With vdW-DF-cx, we obtain for Cr2OSBr2 (Pmmn) (pressure: 1 GPa) a magnetic moment of 1.00 μB/atom. With OFR2, we obtain for TaIrNi2 (P4/mmm) (same cell size and shape as TaCoNi2) a magnetic moment of 0.00 μB/atom. With DFT (PBEsol), we obtain for MnFe3Pd3Ni (Pmm2) (ε_biax = +1.6% in the (001) plane) a magnetic moment of 1.72 μB/atom. With DFT (r2SCAN), we obtain for Co2RuNiCu3 (Fmm2) (ordered I4mm structure with 40% unlike-atom pairs) a magnetic moment of 0.65 μB/atom. Calculations on In5MnPt6 (Immm) with HSE12 yield a magnetic moment of 0.40 μB/atom. Calculations on Mg2MoInO6 (R3) with DFT (LDA) yield a magnetic moment of 0.10 μB/atom. With DFT (r2SCAN), we obtain for CoAg5Al (I4mm) a magnetic moment of 0.27 μB/atom. Calculations on VAu2 (Cmcm) (ε_biax = +2.4% in the (010) plane) with vdW-DF2 yield a magnetic moment of 0.00 μB/atom.